| compound | system | method | remark | Ni 2p3/2 core-level binding energy relative to E_F (calibrated against one experimental peak) [eV] |
|---|---|---|---|---|
| bare NiSi(010), in the setting Pnma, whose b is the shortest axis | surface Ni atom (bonded to 5 Si, and to Ga of the adsorbate; 0.1 Å below the adsorbate-free surface's top heavy atom) beside intact adsorbed GaEt3, coverage 0.89 per nm² | RPBE ΔSCF on r2SCAN+rVV10 geometries | its lab check passed, but had no case like this; the thin slab distorts; the surface is metastable, as it has a lower form; partly dissociated, with a bond stretched by over 18%; its calibration, in a metal, may not carry over; at best metastable, as a reacted form is lower | 853.12 |